According to DFT-r2SCAN, BaMg3Ir (Pm-3m) has a Drude plasma energy ħΩ_p of 4.36 eV, a root-mean-square Fermi velocity of 6.09 ×10⁵ m/s and a ρ_0λ product of 17.3 ×10⁻¹⁶ Ω m².
According to DFT-r2SCAN, TlInF6 (P-31c) has an electric field gradient (EFG) V_zz at fluorine nuclei of 13.0 ×10²¹ V/m² and a F quadrupolar asymmetry parameter η_Q of 0.31.
According to DFT-r2SCAN, Sc8Se3S4 (C2/m) has an interband part of Im ε(ω) at a photon energy of 0.5 eV of 63, an interband part of Im ε(ω) at a photon energy of 0.75 eV of 38, an interband part of Im ε(ω) at a photon energy of 1 eV of 34, an interband part of Im ε(ω) at a photon energy of 1.25 eV of 24, an interband part of Im ε(ω) at a photon energy of 1.5 eV of 15 and an interband part of Im ε(ω) at a photon energy of 2 eV of 8.2.
At the r²SCAN+U level, AcCrOsO6 (P312) shows an absolute value of the spin moment μ_S at the Cr site (SOC included) of 2.31 Bohr magnetons and an absolute value of the spin moment μ_S at the Os site (SOC included) of 0.82 Bohr magnetons.
At the r²SCAN+U level, CuCrTaO6 (P42nm) shows a cell volume per atom of 10.3 A^3/atom.
According to r²SCAN shifted to the HSE06 gap, SrAgVO4 (P2_1/m) has a direct absorption onset at α = 1 μm⁻¹ of 4.27 eV, a calculated absorption threshold measured from the band-gap energy of 0.24 eV, a direct absorption onset at α = 10 μm⁻¹ of 4.55 eV, a direct optical absorption coefficient α at λ = 589 nm of 0.00 per μm and a photovoltaic efficiency limit of a 0.5 μm film from direct optical transitions of 0.0 %.
At the DFT-r2SCAN level, Ca2PtAu (P21/m) shows a spectral extent of optical hyperbolicity of 0.00 eV and a mean imaginary dielectric constant ε₂ due to interband transitions at wavelengths of 800 to 2500 nm of 9.4.
At the r²SCAN+U shifted to the HSE06 gap level, Ti15VO24 (P1) shows a n (λ = 589 nm, E at 30° to b) of 2.90, a refractive index at 589 nm in a direction 46° from the a axis of 3.16 and a principal index of refraction at λ = 589 nm with vibration direction 35° from c of 3.50.
According to DFT-r2SCAN, TiPdAuGa (F-43m) has a cell volume per atom of 15.7 A^3/atom.
According to DFT-r2SCAN, Mg3Pd2In (P4/mmm) (remark: metallic, and in good metals electrons carry most of the heat) has a κ_el at 300 K from the Wiedemann–Franz relation of 110 W m-1 K-1, a Pugh ratio (K/G) of 2.80, a longitudinal elastic wave velocity (v_l) of 4.16 km s⁻¹, a transverse sound velocity of 2.05 km s⁻¹, a Debye velocity of 2.30 km s⁻¹, a Debye temperature (Θ_D) of 261 K and a minimum lattice contribution to the thermal conductivity of 0.67 W m-1 K-1.
According to DFT-r2SCAN, Cs4CuGe2O7 (P-1) has a density of states effective mass for electrons of 15 mₑ, a conduction-band effective DOS at 300 K of 1.4e+21 per cm³, an energy of the next same-spin conduction band above the lowest conduction band of 0.97 eV, a density of states effective mass of holes of 15 mₑ, a hole effective density of states (Nv) at 300 K of 1.5e+21 per cm³ and an energy offset ΔE to the next same-spin valence band of 0.79 eV.
According to DFT-r2SCAN, Ca4In3Ge (Pmm2) has a cell volume per atom of 29.3 A^3/atom.
At the DFT-r2SCAN level, Zr6RhAu (Pm-3) shows a 4d-projected electron count per Zr site in the occupied bands of 3.1, a normalized first moment of the occupied Zr 4d projected density of states about E_F of -1.38 eV, a 4d-projected electron count per Rh site in the occupied bands of 8.3, a normalized first moment of the occupied Rh 4d projected density of states about E_F of -2.46 eV, a 5d-projected electron count per Au site in the occupied bands of 9.4 and a normalized first moment of the occupied Au 5d projected density of states about E_F of -5.20 eV.
According to r²SCAN+rVV10, As2O3 (P2_1) has an in-plane effective electron mass m*_e,∥ of 1.0 mₑ, a density of states effective mass for electrons of 1.8 mₑ, a conduction-band effective DOS at 300 K of 5.9e+19 per cm³, an energy separation to the next conduction band of 0.23 eV, a hole mass of 1.6 mₑ and a hole eff. mass (in-plane) of 1.3 mₑ.
According to r²SCAN+U, MgZn2Mn3O8 (P1) has an energy offset ΔE to the next same-spin valence band of 0.06 eV.
At the DFT-r2SCAN level, CuSbSe (Pnma) shows a N(E_F) with SOC of 0.03 per eV per atom.